Simulation summary

RbMnAtO6 [P312, #149] | DFT-r2SCAN | energy of formation: -1.09 eV/atom